First-principles data

Formula; Symmetry; System; Theory; Result
Zr2PtNi3Si4; P-4m2, #115; neutral vacancy on the zirconium sublattice (V_Zr), simulation box of 40 atoms; PBEsol; D(E) averaged from about 0.4 eV below to about 0.4 eV above E_F 0.445 states/eV per atom
Co2Cu2Al; R-3m; Pb substituting for Al, 1 in 7; PBEsol; "spin polarization ratio near the Fermi energy -37.72 %; largest single-site spin moment (m_max) 1.174 Bohr magnetons"
Zr3Ti3GaSb2; P-62m, #189; substitutional bismuth impurity at the antimony site (Bi_Sb), on 1 of 6 sublattice sites; optB88-vdW; D(E) averaged from about 0.4 eV below to about 0.4 eV above E_F 0.624 states/eV per atom
Ni4Au2Si7; C2/m, #12; (001)-oriented surface, d_slab = 7.5 Å; LDA; calculated electronic band gap 0.00 eV
vanadium aluminium carbide MAX phase; -; -; TM; D(E) averaged from about 0.4 eV below to about 0.4 eV above E_F 0.539 states/eV per atom
SrAu2AgZn2; P-3m1; -; SevenNet-l3i5 (machine-learned potential); formation energy from the elements -0.40 eV atom⁻¹
Co2AlGe; Fm-3m, #225; -; r²SCAN; "D(E) averaged from about 0.4 eV below to about 0.4 eV above E_F 0.307 states/eV per atom; spin polarization ratio near the Fermi energy 37.19 %; largest single-site spin moment (m_max) 0.802 Bohr magnetons"
Tl2AlF5; Cmcm, #63; substitutional zinc impurity at the thallium site (Zn_Tl), on 1 of 8 sublattice sites; HSE06; "a-axis length 9.380 angstrom; unit-cell parameter b 9.302 angstrom; unit-cell edge length c 7.300 angstrom; average distance from the dopant site to its 10 nearest neighbors 2.881 angstrom; ΔV/V (per-atom volumes) 4.335 %"
Ni2In3; P-3m1; Y substituting for In (6-fold site), 11.1% Y; r²SCAN; D(E) averaged from about 0.4 eV below to about 0.4 eV above E_F 0.352 states/eV per atom
ZrTi3Pd12; P-3m1, #164; -; r²SCAN; mean atomic volume 15.1 A^3/atom
In2Al3N5; I-4m2, #119; neutral oxygen at an interstitial site (O_i), simulation box of 50 atoms; DD-PBE0; "calculated maximum gap around the Fermi energy 2.854 eV; calculated highest occupied to lowest unoccupied eigenvalue gap 2.854 eV"
Ga2SSeTe; Cm; -; r²SCAN; m_e* 0.22 m_0